Simulation summary

tetragonal MoSi2 (molybdenum disilicide) [#139], (001) cleavage through a layer of substitutional V on Mo sites, C11b structure, V sheet of 2.44 nm⁻² or 1 per 4 primitive surface cells, uncharged cell, fracture plane between atomic layers spaced 1.33 Å, Si outermost on each face / RPBE on rescaled r2SCAN geometries (remark: not checked against measurements) / change in unrelaxed cleavage energy per V atom with respect to the pristine crystal -0.09 eV / critical stress σc for rigid cleavage, estimated at the r²SCAN peak-stress opening 31.4 GPa / relative change in maximum cleavage stress with respect to the pristine crystal, estimated at the separation where the r²SCAN traction peaks -2.5 %